* diamond-cubic Ge, substitutional yttrium (Y_Ge), at the measured lattice, charge 0, spin 1/2, about C3v symmetry, nucleus: Ge with 3 Ge at 2.51 to 2.52 Å and 1 Y at 3.58 Å, with the most spin: HSE06 (remark: this charge is never the stable one; probably depends on the cell's size; sensitive to the k-mesh; the isotropic part lacks core polarization) ⁷³Ge principal hyperfine coupling constant of smallest magnitude -216 MHz, principal HFCC A(⁷³Ge), intermediate in magnitude -216 MHz, ⁷³Ge A-tensor eigenvalue of largest magnitude -237 MHz